Calculations on Nb3 Si8 W1 (space group Immm) with DFT-LDA yield a density of states within about 0.4 eV of the Fermi level of 0.288 states/eV per atom. With DFT (PBEsol), we obtain for Rb2K3Cl5 (space group C2/m) a mean electron effective mass of 0.38 m_e. Calculations on WMoS2Se2 (space group Pm) (+1.5% uniaxial strain along [100]) with GFN1-xTB (tight binding) yield an energy relative to the unstrained cell of 1.931 meV/atom and a uniaxial stress, positive in tension of 2.249 GPa. With DFT-LDA, we obtain for Zn2SSe (space group P-4m2) a mean electron effective mass of 0.12 m_e.